r2SCAN+rVV10 shifted to the HSE06 gap gives RbCeNiSe3 (space group No. 63) a refractive index na at 589 nm of 2.85, a refractive index along the b axis at 589 nm of 2.53 and a refractive index along the c axis at 589 nm of 2.53. r2SCAN meta-GGA gives V3Pd4 (space group No. 191) an unscreened intraband plasma energy of 4.58 eV, a lowest bare plasma energy over all polarisations of 4.47 eV, a lowest-energy plasmon of 11.36 eV, a quasi-static Q_LSPR (−ε1/ε2) at 633 nm of 0.15, a solar absorptance αs (opaque) of 35 % and a visible light transmittance of a 10 nm film of 16 %. r2SCAN+rVV10 gives CsNaZnBr4 (space group No. 11) a cesium 5p occupation number per atom of 6.0, a normalized first moment of the occupied Cs 5p projected density of states about the VBM of -6.80 eV, a zinc 3d occupation number per atom of 10, a normalized first moment of the occupied Zn 3d projected density of states about the VBM of -5.41 eV, a bromine 4p occupation number per atom of 5.7 and a normalized first moment of the occupied Br 4p projected density of states about the VBM of -1.26 eV. r2SCAN meta-GGA predicts that Li2MnPtO6 (space group C2) has a dNN(Mn–O) of 1.87 Å, a dNN(Pt–O) of 1.95 Å and a dNN(Li–O) of 2.05 Å. r2SCAN+rVV10 gives TlSbP2Se6 (space group No. 4) a cell volume per atom of 27.0 Å^3/atom. r2SCAN meta-GGA gives TaV2Mo2 (space group R-3m) a tantalum 5d occupation number per atom of 4.0, an occupied Ta 5d band center relative to the Fermi level of -2.24 eV, a vanadium 3d occupation number per atom of 3.8, an occupied V 3d band center relative to the Fermi level of -1.43 eV, a molybdenum 4d occupation number per atom of 5.4 and an occupied Mo 4d band center relative to the Fermi level of -2.17 eV. r2SCAN meta-GGA predicts that Nd2Te4O11 (space group C2/c) has an elastic stiffness C46 of -9.7 GPa. r2SCAN meta-GGA predicts that ZrTiGa (space group No. 129) has a cell volume per atom of 18.7 Å^3/atom. r2SCAN meta-GGA predicts that Y3CS2 (space group No. 12) has an unscreened intraband plasma energy of 4.15 eV, a lowest bare plasma energy over all polarisations of 3.70 eV, a lowest-energy plasmon of 1.55 eV, a width of the transparent region above the plasmon frequency of 0.34 eV, a solar absorptance αs (opaque) of 60 % and a visible light transmittance of a 10 nm film of 64 %. r2SCAN+U gives Tl2MgNp3O12 (space group No. 2) an E_f of -2.39 eV atom⁻¹. r2SCAN meta-GGA gives In6Bi (space group No. 148) a bismuth 6p occupation number per atom of 3.0 and an occupied Bi 6p band center relative to the Fermi level of -2.76 eV. r2SCAN meta-GGA gives Sc6Ga2CO (space group No. 225) an electric field gradient Vzz at Sc of -6.92 ×10²¹ V/m², an asymmetry parameter of the electric field gradient at Sc of 0.00, an absolute value of the nuclear quadrupole coupling constant of scandium of 36.8 MHz, a highest nuclear quadrupole resonance frequency of scandium of 7.89 MHz, an electric field gradient Vzz at Ga of 0.00 ×10²¹ V/m² and an electric field gradient Vzz at C of 0.00 ×10²¹ V/m². r2SCAN meta-GGA predicts that MgCrTiS4 (space group No. 74) has an E_f of -1.40 eV atom⁻¹. r2SCAN+rVV10 predicts that FrAsSe3 (space group No. 4) has a valence-band separation Ev1 − Ev2 of 0.03 eV. r2SCAN+rVV10 predicts that Ga2Te3 (space group No. 109) has a ratio of bulk modulus to shear modulus of 1.63, a vl of 2.80 km/s, a shear wave velocity of 1.63 km/s, an average acoustic velocity of 1.81 km/s, a Debye temperature (ΘD) of 165 K and a minimum phonon thermal conductivity of 0.32 W m-1 K-1. Experiment gives Ga2Te3 (zinc-blende, F-43m) a Debye temperature of 245 K (polycrystal, from elastic constants, sound velocities). r2SCAN+rVV10 gives KLi2AsBr6 (space group No. 148) a valence-band separation Ev1 − Ev2 of 0.40 eV.